Computed values

BEEF-vdW run on Ca2MgCu4 in I4/mcm, Cd substituting for Mg, 1 in 4 finished: substitution energy E_sub = 0.09 eV
HSE03 run on PuBr3-type neodymium(III) bromide finished: net spin moment = 0.75 Bohr magnetons per atom
r2SCAN run on Mn6Co5Ni in Immm, neutral Mn vacancy (next to 6 Co and 2 Ni), 24-atom cell finished: DOS within ~0.4 eV of EF = 0.748 states/eV per atom, spin polarisation in the vicinity of the Fermi level = 22.89 %, cell spin magnetic moment = 53.62 Bohr magnetons, largest single-site spin moment (m_max) = 3.412 Bohr magnetons
LDA run on ZrSnO4 in C2/c (remark: doubtful: it includes the strain energy of another functional's geometry) finished: formation energy from the elements = -2.80 eV/atom
PET-MAD-S 1.6 (machine-learned potential) run on SrTl3 in Pm-3m, (111) surface, 11.3 Å film finished: surface formation energy = 0.48 J m⁻²
r2SCAN run on Bi2Sb4SeTe8, neutral antisite Te on the Bi sublattice (next to 2 Se and 4 Te) in a sheet, calculated in a cell of 30 atoms (remark: doubtful) finished: electron work function = 4.78 eV
SG4 run on WP2 in Cmc21 finished: DOS within ~0.4 eV of EF = 0.182 states/eV per atom
HSE06 run on Pb2Bi2S3Po2 in P-3m1, neutral H at an interstitial site, calculated in a cell of 36 atoms (remark: doubtful: the cell's symmetry or starting geometry may have kept it from a lower structure) finished: theoretical width of the largest electronic gap close to EF = 0.460 eV, theoretical energy of the lowest unoccupied state relative to the highest occupied state = 0.460 eV, cell spin magnetic moment = 1 Bohr magnetons, largest single-site spin moment (m_max) = 0.598 Bohr magnetons